First-principles data

Q: What does r²SCAN give for SnRu5Sc2B2 in P4/mbm?
A: The wavelength (dip in reflectance) is 590 nm and the reflectance (dip in reflectance) is 38 %.

Task: estimate the r²SCAN result for AuPd4Nb5 in P4/mmm.
Answer: wavelength (dip in reflectance) 440 nm and reflectance (dip in reflectance) 49 %

Q: What does r²SCAN give for CoV7 in I4/mmm?
A: The wavelength (dip in reflectance) is 440 nm and the reflectance (dip in reflectance) is 53 %.

Q: What does r²SCAN+rVV10 give for ScLa6Se8 in Fm-3m?
A: The wavelength (dip in reflectance) is 660 nm and the reflectance (dip in reflectance) is 11 %.

Task: estimate the r²SCAN result for Ta4ScC4 in I4/m.
Answer: wavelength (dip in reflectance) 580 nm and reflectance (dip in reflectance) 49 %

Task: estimate the r²SCAN result for CuNiLaGe2 in P4/nmm.
Answer: wavelength (dip in reflectance) 550 nm and reflectance (dip in reflectance) 40 %

Q: What does r²SCAN give for In3Pt2Y in P6/mmm?
A: The wavelength (dip in reflectance) is 600 nm and the reflectance (dip in reflectance) is 44 %.

Q: What does r²SCAN give for EuCoOS in P63mc?
A: The wavelength (dip in reflectance) is 560 nm and the reflectance (dip in reflectance) is 12 %.

Task: estimate the r²SCAN result for CaYRh4Sn2 in P-6m2.
Answer: wavelength (dip in reflectance) 540 nm and reflectance (dip in reflectance) 51 %

Q: What does r²SCAN give for Zr3YN4 in Pm-3m?
A: The wavelength (dip in reflectance) is 430 nm and the reflectance (dip in reflectance) is 7 %.

Q: What does r²SCAN give for HfRu2Ge in Fm-3m?
A: The wavelength (dip in reflectance) is 440 nm and the reflectance (dip in reflectance) is 44 %.

Q: What does r²SCAN give for Pt7Pd2Ba3 in R-3m?
A: The wavelength (dip in reflectance) is 720 nm and the reflectance (dip in reflectance) is 55 %.

Task: estimate the r²SCAN result for TlTi3C in Pm-3m.
Answer: wavelength (dip in reflectance) 740 nm and reflectance (dip in reflectance) 42 %

Q: What does r²SCAN give for PtRh2ScB in P4/mmm?
A: The wavelength (dip in reflectance) is 620 nm and the reflectance (dip in reflectance) is 54 %.

Q: What does r²SCAN give for ZnCuNiTi in F-43m?
A: The wavelength (dip in reflectance) is 420 nm and the reflectance (dip in reflectance) is 42 %.

Task: estimate the r²SCAN result for ZrCaP in P4/nmm.
Answer: wavelength (dip in reflectance) 560 nm and reflectance (dip in reflectance) 30 %